Simulation summary

DFT-HSE06 gives serrabrancaite (H2MnO5P) (remark: not the ground state) a length of lattice vector a of 6.833 angstrom, a b-axis length of 7.594 angstrom and a unit cell dimension c of 7.443 angstrom.
DFT-r2SCAN predicts that a Si_{Bi} center in Bi2MnSc6 (No. 189) (16.7% Si) has a length of lattice vector a of 7.631 angstrom, a unit cell dimension c of 3.983 angstrom, a mean dopant–neighbour distance over the 9 closest atoms of 2.947 angstrom and a volumetric strain based on volume per atom of -2.308 %.